First-principles data

With one-shot HSE06 on r2SCAN+rVV10 orbitals and geometries, we obtain for an unsupported 6-cation-layer (001) slab cleaved from ferroelectric o-HfO2 (Pca21) (polar axis ∥ c, per 1×2 cell of 52 Å²: 2 OH⁻ on the positive face, 2 H⁺ on the negative face, 2 Al-for-Hf substitutions, 1 O vacancy, with Al in the surface cation layer at the positive end of the polarization) (remark: the same calculation in r2SCAN+rVV10 missed its lab check; includes a lasting rearrangement of the host; the doped film is only metastable with the dopants in the middle) a segregation energy relative to the film center (negative = favorable) of -0.591 eV per Al.